Simulation summary

- freestanding ZrO2 membrane with (001) faces and 6 cation layers, derived from the monoclinic P21/c polymorph, 2 HCl adsorbed on each surface per 27 Å² cell: one-shot HSE06 on r2SCAN+rVV10 orbitals and geometries (remark: not checked against measurements; sensitive to the arrangement of H) IE shift vs. bare film (from bulk E_v, avg. of both faces) 1.38 eV
- freestanding Hf0.5Zr0.5O2 membrane with (001) faces and 6 cation layers, derived from the tetragonal P42/nmc polymorph, 2 NH3 adsorbed on each side of the slab per 26 Å² cell, Hf and Zr on alternating planes, indexed to a 3.6 × 3.6 × 5.2 Å bulk cell: one-shot HSE06 on r2SCAN+rVV10 orbitals and geometries (remark: not checked against measurements; it may have no barrier to the lower form; sensitive to the arrangement of H; only metastable) IE shift vs. bare film (from bulk E_v, avg. of both faces) -3.53 eV
- freestanding HfO2 membrane with (112) faces and 8 cation layers, derived from the tetragonal P42/nmc polymorph, indices for (a, b, c) = (3.6, 3.6, 5.2) Å, 3 H2O(ads) per 36 Å² on each side: one-shot HSE06 on r2SCAN+rVV10 orbitals and geometries (remark: not checked against measurements; it may have no barrier to the lower form; some molecules are loosely bound and turn easily; sensitive to the arrangement of H; only metastable) IE shift vs. bare film (from bulk E_v, avg. of both faces) 0.03 eV
- self-standing TiO2(001) film of 6 cationic layers derived from the bulk brookite structure, indices for (a, b, c) = (9.2, 5.4, 5.1) Å, 5 HF(ads) per 50 Å² on each side: one-shot HSE06 on r2SCAN+rVV10 orbitals and geometries (remark: not checked against measurements; some molecules are loosely bound and turn easily; sensitive to the arrangement of H) IE shift vs. bare film (from bulk E_v, avg. of both faces) 0.23 eV